Boltzmann equation in r²SCAN, with Hg's mass set to 112.4 gives Cu2HgGeSe2S2 (space group C2) (temperature: 300, mass of: Hg, mass: 112.4) (remark: without scattering by electrons) a lattice thermal conductivity along b at 300 K by the Boltzmann equation in r2SCAN, with one element's mass changed of 1.80 W/(m K) and a lattice thermal conductivity along c at 300 K by the Boltzmann equation in r2SCAN, with one element's mass changed of 2.19 W/(m K).
DFT-r2SCAN gives the (001) surface of RbSbTeO6 (space group Imma) a surface energy of 1.17 J/m².
TASK predicts that Li2WS4 (space group P-42m) has a computed excess of the least direct gap over the band gap in TASK of 0.47 eV.
Boltzmann transport with scattering in proportion to the density of states (r²SCAN's bands fitted to HSE06's, with spin-orbit coupling) predicts that RbSb (space group P212121) (temperature: 600, bands: hse06, doping: 19) has a Seebeck coefficient with 10¹⁹ electrons per cm³ at 600 K, with scattering in proportion to the density of states of -246 μV/K and a Seebeck coefficient with 10¹⁹ holes per cm³ at 600 K, with scattering in proportion to the density of states of 400 μV/K.